bare monoclinic ZrO2(-111), Si atom (bonded to O and 3 C) of intact adsorbed SiMe3(OMe), coverage 0.75 per nm² | r2SCAN ΔSCF on r2SCAN+rVV10 geometries (remark: not checked against measurements; at best metastable, as a reacted form is lower) | core-level Si 2p3/2 binding-energy shift (relative to Si bonded to O and 3 C in gaseous SiMe3(OMe)): 0.35 eV | initial-state part of the Si 2p3/2 shift (relative to Si bonded to O and 3 C in gaseous SiMe3(OMe)): 1.39 eV | final-state (screening) part of the Si 2p3/2 shift (relative to Si bonded to O and 3 C in gaseous SiMe3(OMe)): -1.04 eV
α-cristobalite SiO2(101) surface with 4.9 NH2 groups per nm², Si atom (in Cl5Si2; bonded to 3 Cl and Si) of the adsorbed product of the step N-H* + Si2Cl6 → N-Si(SiCl3)Cl2* + HCl (SiCl3 = trichlorosilyl), surface coverage 0.61 nm⁻² | r2SCAN ΔSCF on r2SCAN+rVV10 geometries (remark: not checked against measurements; one of several forms of this termination; the surface is metastable, as it has a lower form; the product may have lower forms) | ΔBE(Si 2p3/2) vs. Si bonded to 3 Cl and Si in Si2Cl6(g): -1.65 eV | Si 2p3/2 chemical shift in the initial-state approximation, referenced to silicon bonded to 3 Cl and one Si in the free Si2Cl6 molecule: -0.98 eV | final-state contribution to the Si 2p3/2 core-level shift relative to Si bonded to 3 Cl and Si in gas-phase Si2Cl6: -0.67 eV
gaseous methylsilane (SiH3Me), Si atom (bonded to 3 H and C), free molecule | all-electron r2SCAN ΔSCF on r2SCAN+rVV10 geometries | Si 2p3/2 XPS peak shift in binding energy, referenced to Si with 4 bonded H neighbours in SiH4 vapour: -0.47 eV
clean Ir(111), Si atom (bonded to 2 H and 2 N) of intact adsorbed SiH2(NEt2)2, surface coverage 0.63 nm⁻² | r2SCAN ΔSCF on r2SCAN+rVV10 geometries (remark: not checked against measurements; at best metastable, as a reacted form is lower; a charge-transfer final state, so the main line may lie higher) | core-level Si 2p3/2 binding-energy shift (relative to Si bonded to 2 H and 2 N in gaseous SiH2(NEt2)2, after adding the adsorbate-free surface's work function): 0.22 eV | final-state (screening) part of the Si 2p3/2 shift (relative to Si bonded to 2 H and 2 N in gaseous SiH2(NEt2)2, after adding the adsorbate-free surface's work function): -1.71 eV
pristine monoclinic HfO2(001), Si atom (in C6H15O3Si; bonded to 3 O, and to O of the surface) of reacted Si(OEt)4 (split into C6H15O3Si (on Hf and O) and C2H5O (on Hf)), surface coverage 0.95 nm⁻² | PBEsol ΔSCF on r2SCAN+rVV10 geometries (remark: not checked against measurements; the surface is metastable, as it has a lower form; other products may be lower) | core-level Si 2p3/2 binding-energy shift (relative to Si bonded to 4 O in gaseous Si(OEt)4): 1.27 eV
adsorbate-free β-Si3N4(0001), Si atom (in H2ISi; bonded to 2 H and I, and to N of the surface) of reacted SiH2I2 (split into H2ISi (on N and Si) and I (on Si)), surface coverage 0.67 nm⁻² | PBEsol ΔSCF on r2SCAN+rVV10 geometries (remark: not checked against measurements; the surface is metastable, as it has a lower form; other products may be lower) | Si 2p3/2 core-level shift relative to Si bonded to 2 H and 2 I in gas-phase SiH2I2: -0.79 eV
bare Cu(111), Si atom (bonded to 4 O) of intact adsorbed Si(OEt)4, coverage 0.67 per nm² | r2SCAN ΔSCF on r2SCAN+rVV10 geometries (remark: not checked against measurements) | core-level Si 2p3/2 binding-energy shift (relative to Si bonded to 4 O in gaseous Si(OEt)4, after adding the adsorbate-free surface's work function): 0.40 eV | initial-state part of the Si 2p3/2 shift (relative to Si bonded to 4 O in gaseous Si(OEt)4, after adding the adsorbate-free surface's work function): 2.09 eV | final-state (screening) part of the Si 2p3/2 shift (relative to Si bonded to 4 O in gaseous Si(OEt)4, after adding the adsorbate-free surface's work function): -1.69 eV
clean Pt(111), Si atom (in Cl2Si; bonded to 2 Cl, and to 2 Pt of the surface) of reacted SiH2Cl2 (split into Cl2Si (on Pt) and 2 × H (on Pt)), surface coverage 0.94 nm⁻² | RPBE ΔSCF on r2SCAN+rVV10 geometries (remark: not checked against measurements; other products may be lower) | EB(Si 2p3/2) + Φ(adsorbate-free surface) − EB(Si 2p3/2, Si bonded to 2 H and 2 Cl in SiH2Cl2 gas): -2.39 eV
bare InP(110), Si atom (in Cl5Si2; bonded to 2 Cl and Si, and to P of the surface) of reacted Si2Cl6 (split into Cl5Si2 (on P) and Cl (on In)), coverage 0.68 per nm² | r2SCAN ΔSCF on r2SCAN+rVV10 geometries (remark: not checked against measurements; other products may be lower) | ΔBE(Si 2p3/2) vs. Si bonded to 3 Cl and Si in Si2Cl6(g): -2.11 eV | Si 2p3/2 chemical shift in the initial-state approximation, referenced to silicon bonded to 3 Cl and one Si in the free Si2Cl6 molecule: -0.26 eV | final-state contribution to the Si 2p3/2 core-level shift relative to Si bonded to 3 Cl and Si in gas-phase Si2Cl6: -1.85 eV